First-principles data

orthorhombic Zn₅S₃SeTe [Imm2], -0.5% biaxial strain in the (001) plane by DFT-PBEsol -> calculated band gap Eg 1.04 eV
SnNbSe₄, two-dimensional structure by revPBE -> calculated band gap Eg 0.00 eV
tetragonal SnZrSrBaO₆ [P4₂/m] by DFT-HSE06 -> calculated band gap Eg 5.84 eV
TiSnS4, sheet, +2.4% biaxial strain in its plane by DFT-r2SCAN -> calculated band gap Eg 0.49 eV